KNbN2 (Fd-3m); GGA-PBEsol; average electron effective mass: 0.45 m_0
TiSiO4 (Cmmm); SCAN; average electron effective mass: 0.91 m_0
BaSrCaPbSe4 (P1); GGA-PBEsol (remark: doubtful: it relaxed to a cell whose proportions differ from the given one's by over 8%); average electron effective mass: 0.44 m_0
CaSnO3 (R-3), -4.5% biaxial strain in the (0001) plane; GLLB-SC; average electron effective mass: 0.47 m_0